Ag₆AuBi (P6̄m2) / DFT-r2SCAN / optical reflectivity R at 450 nm: 69 % / optical reflectivity R at 550 nm: 65 % / optical reflectivity R at 633 nm: 77 % / optical reflectivity R at 650 nm: 77 %
Y₆As₃TeS₂ (C2/m) / DFT-r2SCAN / optical reflectivity R at 450 nm: 27 % / optical reflectivity R at 550 nm: 20 % / optical reflectivity R at 633 nm: 11 % / optical reflectivity R at 650 nm: 9 %